Calculated properties

According to DD-PBE0 on HSE06 geometries, the Mn_Al defect in wurtzite aluminium nitride (charge 0, spin 2, about C3v symmetry, nucleus: Al with 4 N at 1.86 to 1.90 Å, 3.13 Å from the atom with the most spin, mean of 6 alike) has a quadrupole coupling eQVzz/h of ²⁷Al of 2.35 MHz and a net spin on the atom (in its Voronoi cell) of 0.012 electrons.